{"compound": "Nb₂Co", "space_group": "P3̄m1, no. 164", "system": "-3% biaxial strain in the (0001) plane", "method": "GGA-PBEsol", "electronic density of states near the Fermi level (within about 0.2 eV) [states/eV per atom]": 0.909, "spin polarization P close to the Fermi level [%]": 20.44, "largest on-site spin moment [μ_B]": 0.841, "magnetocrystalline anisotropy energy (positive for an easy axis) [meV atom⁻¹]": 0.021, "magnetocrystalline anisotropy energy density (positive for an easy axis) [MJ/m³]": 0.229, "element-resolved orbital moment for the most magnetic element [μ_B]": 0.043}
{"compound": "TaRuFeIn", "space_group": "F4̄3m, no. 216", "method": "r²SCAN", "mass per unit volume [g/cm^3]": 12.50, "mean NN distance [Å]": 2.693, "unit-cell edge length a [Å]": 6.219, "average distance from the In site to its 8 nearest neighbors [Å]": 2.693}
{"compound": "Lu2Pt", "space_group": "Pnma", "method": "vdW-DF2", "electronic density of states near the Fermi level (within about 0.4 eV) [states/eV per atom]": 0.874}
{"compound": "Mg₃ZnS₄", "space_group": "P4̄3m, no. 215", "method": "HSE", "unit-cell edge length a [Å]": 5.600, "mass per unit volume [g/cm^3]": 2.521, "mean NN distance [Å]": 2.399}
{"compound": "PtTeSe", "space_group": "P3̄m1, no. 164", "method": "LDA", "electronic density of states near the Fermi level (within about 0.4 eV) [states/eV per atom]": 0.379}
{"compound": "Hf₃TiBi₂As₂", "space_group": "P3̄m1, no. 164", "system": "P-3m1 order with 50% unlike pairs", "method": "GGA-PBEsol", "ΔEf [eV per atom]": -0.67}
{"compound": "Mg2HfGeO6", "space_group": "R3", "system": "+3.6% uniaxial strain along [0001], other dimensions held", "method": "HSE", "calculated smallest valence-to-conduction band gap at the same k-point [eV]": 5.713, "directionally averaged hole effective mass (harmonic mean) [m_e]": 1.467, "energy difference ΔE with respect to the unstrained lattice [meV atom⁻¹]": 10.08, "uniaxial stress (+ tensile, − compressive) [GPa]": 8.764}
{"compound": "TaPd6Zn", "space_group": "P4/mmm", "system": "at 9 GPa", "method": "HSE", "remark": "doubtful", "electronic density of states near the Fermi level (within about 0.2 eV) [states/eV per atom]": 0.227}